Simulation summary

r²SCAN on r²SCAN+rVV10 geometries gives a surface Ir atom (bonded to 9 Ir, and to C and Co of the adsorbate; 0.2 Å above the adsorbate-free surface's top heavy atom) beside intact adsorbed CoCp2 on adsorbate-free Ir(111) (coverage 0.98 per nm²) (remark: partly dissociated, with a bond stretched by over 18%) an atoms-in-molecules (AIM) charge on Ir in the ground state of -0.03 e and an Ir Bader charge (core-hole state, incl. hole charge) of -0.19 e.